Q: What does diffusion Monte Carlo on cohesion (with LDA's fixed nodes, against r²SCAN) give for B4C (space group Cc)?
A: The correction by diffusion Monte Carlo to the cohesive energy is -0.12 eV per atom.

Task: estimate the r²SCAN result for TiGe2O6 (space group C2/c, monoclinic).
Answer: density 4.15 g/cm³, energy above competing phases 51 meV/atom and cohesive energy 5.55 eV/atom

Q: What does r²SCAN+rVV10 give for RuIrTaSe6 (space group P-31c, trigonal)?
A: The formation energy is -0.5 eV/atom.

Task: estimate the r²SCAN+rVV10 result for a (10-10) slab of AgInSe2 (silver indium diselenide) (space group P3m1, trigonal) (remark: may be polar).
Answer: surface energy 0.5 J/m2